r2SCAN+rVV10 predicts that a rock-salt MgO supercell with 1 of its 16 Mg atoms replaced by Be ((001)-oriented film under +2% biaxial strain, monoclinic Cm phase, pseudocubic axes with a ≤ b) (remark: not checked against measurements; includes local shifts around the defects) has a mean Mg polar displacement ⟨u_a⟩ of 0.022 Å, an average polar shift of Mg in the b direction of 0.022 Å, a mean polar displacement Δ_Mg along c of 0.015 Å and a point-charge polarization with formal ionic charges of 12.4 μC/cm2.